Simulation summary

formula  case  theory  remark  result
gaseous PtMe2(PMe3)⁺  doublet, cation of: dimethyl(trimethylphosphine)platinum  ωB97X-D3(BJ)  -  min. Pt-C distance (centre to ligand) 2.001 Å; longest center-to-ligand Pt–C distance 2.052 Å; distance between Pt and P 2.289 Å; θ(C–Pt–C) 95 degrees; minimum bond angle θ(C–Pt–P) 95 degrees; widest C–Pt–P angle 136 degrees
N_O+H near the a-SiO2/a-InGaZnO4 interface (model 2)  6.4 Å into the amorphous InGaZnO4 from interface 1  TASK  one site in one model; a metastable level in HSE06; the defect moves or rebonds away from this site; an unsure charge correction; its depth differs with its charge; the same calculation in HSE06 missed its lab check  E(+4/+2) − E_V, with E_V of amorphous InGaZnO4 1.03 eV